DFT results

ZnNi2ScY (No. 44) by r2SCAN meta-GGA -> EFG tensor eigenvalue Vzz for Y 4.09 ×10²¹ V/m², Y quadrupolar asymmetry parameter ηQ 0.14, EFG tensor eigenvalue Vzz for Sc -1.59 ×10²¹ V/m², Sc quadrupolar asymmetry parameter ηQ 0.85, absolute value of the nuclear quadrupole coupling constant of scandium 8.43 MHz, position of the highest-frequency peak in the scandium NQR spectrum 1.67 MHz
Ga3PdLa (No. 63) by r2SCAN meta-GGA -> EFG tensor eigenvalue Vzz for La -2.52 ×10²¹ V/m², La quadrupolar asymmetry parameter ηQ 0.19, absolute value of the nuclear quadrupole coupling constant of lanthanum 12.5 MHz, position of the highest-frequency peak in the lanthanum NQR spectrum 2.68 MHz, EFG tensor eigenvalue Vzz for Pd 5.22 ×10²¹ V/m², Pd quadrupolar asymmetry parameter ηQ 0.14
SnAuPdRh (No. 47) by r2SCAN meta-GGA -> EFG tensor eigenvalue Vzz for Rh -7.72 ×10²¹ V/m², Rh quadrupolar asymmetry parameter ηQ 0.05, EFG tensor eigenvalue Vzz for Pd -7.86 ×10²¹ V/m², Pd quadrupolar asymmetry parameter ηQ 0.19, absolute value of the nuclear quadrupole coupling constant of palladium 125 MHz, position of the highest-frequency peak in the palladium NQR spectrum 37.3 MHz
C6H10Cl2CuN14 (No. 14) by r2SCAN+rVV10 -> EFG tensor eigenvalue Vzz for Cu -10.1 ×10²¹ V/m², Cu quadrupolar asymmetry parameter ηQ 0.03, absolute value of the nuclear quadrupole coupling constant of copper 53.8 MHz, position of the highest-frequency peak in the copper NQR spectrum 26.9 MHz, EFG tensor eigenvalue Vzz for Cl 13.0 ×10²¹ V/m², Cl quadrupolar asymmetry parameter ηQ 0.05
OsRb2Br5Cl (No. 107) by r2SCAN+rVV10 -> EFG tensor eigenvalue Vzz for Rb -1.07 ×10²¹ V/m², Rb quadrupolar asymmetry parameter ηQ 0.35, absolute value of the nuclear quadrupole coupling constant of rubidium 3.44 MHz, position of the highest-frequency peak in the rubidium NQR spectrum 1.76 MHz, EFG tensor eigenvalue Vzz for Cl 16.0 ×10²¹ V/m², Cl quadrupolar asymmetry parameter ηQ 0.00
AgSO4 (No. 2) by r2SCAN meta-GGA -> EFG tensor eigenvalue Vzz for S -0.45 ×10²¹ V/m², S quadrupolar asymmetry parameter ηQ 0.62, absolute value of the nuclear quadrupole coupling constant of sulfur 0.750 MHz, position of the highest-frequency peak in the sulfur NQR spectrum 0.398 MHz
CrRh3S4 (P-43m) by r2SCAN meta-GGA -> EFG tensor eigenvalue Vzz for Cr 0.00 ×10²¹ V/m², EFG tensor eigenvalue Vzz for Rh -2.97 ×10²¹ V/m², Rh quadrupolar asymmetry parameter ηQ 0.00, EFG tensor eigenvalue Vzz for S -8.71 ×10²¹ V/m², S quadrupolar asymmetry parameter ηQ 0.00, absolute value of the nuclear quadrupole coupling constant of sulfur 14.6 MHz
AgCu4La5 (No. 123) by r2SCAN meta-GGA -> EFG tensor eigenvalue Vzz for Ag -0.48 ×10²¹ V/m², Ag quadrupolar asymmetry parameter ηQ 0.00
Cu3LaO4 (No. 223) by r2SCAN+U -> EFG tensor eigenvalue Vzz for La 0.00 ×10²¹ V/m², EFG tensor eigenvalue Vzz for Cu 3.56 ×10²¹ V/m², Cu quadrupolar asymmetry parameter ηQ 0.00, absolute value of the nuclear quadrupole coupling constant of copper 18.9 MHz, position of the highest-frequency peak in the copper NQR spectrum 9.47 MHz, EFG tensor eigenvalue Vzz for O -8.11 ×10²¹ V/m²
ScMgGe (Pnma) by r2SCAN meta-GGA -> EFG tensor eigenvalue Vzz for Sc -0.76 ×10²¹ V/m², Sc quadrupolar asymmetry parameter ηQ 0.16, absolute value of the nuclear quadrupole coupling constant of scandium 4.02 MHz, position of the highest-frequency peak in the scandium NQR spectrum 0.858 MHz, EFG tensor eigenvalue Vzz for Mg -0.31 ×10²¹ V/m², Mg quadrupolar asymmetry parameter ηQ 0.99
AlAuTe2 (No. 9) by r2SCAN+rVV10 -> EFG tensor eigenvalue Vzz for Al 1.41 ×10²¹ V/m², Al quadrupolar asymmetry parameter ηQ 0.49, absolute value of the nuclear quadrupole coupling constant of aluminum 5.01 MHz, position of the highest-frequency peak in the aluminum NQR spectrum 1.44 MHz
Y3TeI7 (P3m1) by r2SCAN+rVV10 -> EFG tensor eigenvalue Vzz for Y 0.25 ×10²¹ V/m², Y quadrupolar asymmetry parameter ηQ 0.05, EFG tensor eigenvalue Vzz for Te 1.86 ×10²¹ V/m², Te quadrupolar asymmetry parameter ηQ 0.00
Nb2Zr (No. 194) by r2SCAN meta-GGA -> EFG tensor eigenvalue Vzz for Zr -0.01 ×10²¹ V/m²
Fe4Rh2Pd3 (P-3m1) by r2SCAN meta-GGA -> EFG tensor eigenvalue Vzz for Rh -2.20 ×10²¹ V/m², Rh quadrupolar asymmetry parameter ηQ 0.02
CuCa2P2 (No. 12) by r2SCAN meta-GGA -> EFG tensor eigenvalue Vzz for Cu 9.04 ×10²¹ V/m², Cu quadrupolar asymmetry parameter ηQ 0.20, absolute value of the nuclear quadrupole coupling constant of copper 48.1 MHz, position of the highest-frequency peak in the copper NQR spectrum 24.2 MHz
InAu3Ba (No. 63) by r2SCAN meta-GGA -> EFG tensor eigenvalue Vzz for Ba -2.14 ×10²¹ V/m², Ba quadrupolar asymmetry parameter ηQ 0.91, absolute value of the nuclear quadrupole coupling constant of barium 12.2 MHz, position of the highest-frequency peak in the barium NQR spectrum 6.88 MHz, EFG tensor eigenvalue Vzz for In -8.99 ×10²¹ V/m², In quadrupolar asymmetry parameter ηQ 0.47